Calculated properties

## Ge in P43212, tetragonal, uniaxially strained by -1.2% along [110]
Tersoff (force field) results
lowest zone-centre optic mode frequency (negative when imaginary): 52.46 cm-1

## AlB5N6 in P3m1, trigonal
DFT-PBE results
calculated bandgap energy: 3.21 eV

## double perovskite MgLa2TiO6
DFT-PBE results
minimum first-shell coordination distance d_min of O: 1.970 Å
first-shell O bond distance (max.): 2.103 Å

## CoNi2Zr4P8 in P-4m2, tetragonal
DFT-PBE results
volume per atom: 15.2 Å3/atom

## RuCo3Si8 in Cmmm, orthorhombic
DFT (LDA) results
volume per atom: 12.8 Å3/atom

## Nb3VSe6 in P6322, +2.25% uniaxial strain along [1-100]
PET-OMat-S (machine-learned potential) results
volume per atom: 20.7 Å3/atom

## Hg2ZnTe3 in C2, monoclinic, biaxially strained by +2% in the (001) plane, cell otherwise fixed
RPBE+D3 results
E(ε) − E(0): 4.207 meV per atom
half-trace of the in-plane stress tensor (compression negative): 1.072 GPa

## Zn4S3Te in Cm
PET-MAD-S 1.6 (machine-learned potential) results
B0: 66 GPa

## MnFe2Ru2Ni7 in Pmmm, orthorhombic
MACE-MPA-0 (machine-learned potential) results
ΔEf: 0.00 eV atom⁻¹

## MnP-type FeAs, (001) in-plane biaxial strain of +3%
DFT-PBEsol results
maximum site-projected spin moment: 1.089 μ_B
half-trace of the in-plane stress tensor (compression negative): 7.994 GPa
measured: unstrained FeAs (MnP type, Pnma): ordered moment 0.5 μB (for Fe, double-helical magnetic order)

## PbAlSiH in P3m1
vdW-DF-cx results
volume per atom: 18.6 Å3/atom

## Al3AsSb2 in P3m1
DFT-PBEsol results
density: 4.096 g/cm3
⟨dNN⟩: 2.568 Å
a: 4.229 Å
Al-site bond length averaged over the 4 nearest neighbours: 2.599 Å